Simulation summary

Q: What does MACE-MPA-0 (machine-learned potential) give for AuCu2SiS4 (I-42m)?
A: The K0 is 75 GPa.

Q: What does DFT-PBEsol give for Fe3Al2B2 (Cmmm)?
A: The K0 is 204 GPa.

Task: estimate the DFT (r2SCAN) result for Ti2MoFe (P4/mmm).
Answer: K0 190 GPa

Q: What does PET-OMAD-S (machine-learned potential) give for MgAg2SiTe4 (I-42m)?
A: The K0 is 44 GPa.